{"compound": "cubic Si(CN2)2", "space_group": "Pn-3m, no. 224", "method": "r2SCAN", "net moment [μB per atom]": 0.0}
{"compound": "monoclinic MnPO4", "space_group": "C2/c, no. 15", "method": "r2SCAN+U+rVV10", "net moment [μB per atom]": 0.0}
{"compound": "orthorhombic Mn2FeGe", "space_group": "Cmcm, no. 63", "method": "r2SCAN", "net moment [μB per atom]": 2.1}
{"compound": "hexagonal Ba4OCl6", "space_group": "P63mc, no. 186", "method": "r2SCAN+rVV10", "net moment [μB per atom]": 0.0}
{"compound": "tetragonal Cs9Cr5O12Cl12", "space_group": "I4/m, no. 87", "method": "r2SCAN+U", "remark": "the magnetic order is undecided", "net moment [μB per atom]": 0.1}
{"compound": "orthorhombic CaAu7Si2", "space_group": "Cmmm, no. 65", "method": "r2SCAN", "net moment [μB per atom]": 0.0}
{"compound": "tetragonal KInSn2", "space_group": "I-42d, no. 122", "method": "r2SCAN", "net moment [μB per atom]": 0.0}
{"compound": "orthorhombic Cu2ZnGa2S5", "space_group": "C222, no. 21", "method": "r2SCAN", "net moment [μB per atom]": 0.0}
{"compound": "Zr2SnO2Se4", "space_group": "R-3m", "method": "r2SCAN+rVV10", "net moment [μB per atom]": 0.0}
{"compound": "triclinic LiH2PO4·H2O", "space_group": "P1, no. 1", "method": "r2SCAN+rVV10", "net moment [μB per atom]": 0.0}
{"compound": "Cs5GdTe4", "space_group": "P-4m2", "method": "PBE", "net moment [μB per atom]": 0.7}
{"compound": "rhombohedral CoSi(BO3)2", "space_group": "R-3, no. 148", "method": "r2SCAN+U", "remark": "the magnetic order is undecided", "net moment [μB per atom]": 0.3}
{"compound": "Ta4Cu3Be2Al3", "space_group": "Amm2", "method": "PBE", "net moment [μB per atom]": 0.0}
{"compound": "trigonal Ti3C2N", "space_group": "P-3m1, no. 164", "method": "r2SCAN", "net moment [μB per atom]": 0.0}
{"compound": "RuBr2Cl6", "space_group": "P-1", "method": "r2SCAN+rVV10", "remark": "the magnetic order is undecided", "net moment [μB per atom]": 0.0}
{"compound": "hexagonal Ta3V2Ge3B", "space_group": "P63/mcm, no. 193", "method": "PBE", "net moment [μB per atom]": 0.0}